DFT results

## ScVSi (Pnma)
r²SCAN results
V quadrupolar coupling constant CQ (absolute value): 2.97 MHz
highest V NQR frequency: 0.634 MHz
principal EFG component Vzz at the Si site: -0.77 ×10²¹ V/m²
(Vxx − Vyy)/Vzz at the Si site: 0.52

## PdDySb (P6_3mc)
r²SCAN results
Sb quadrupolar coupling constant CQ (absolute value): 88.8 MHz
highest Sb NQR frequency: 26.6 MHz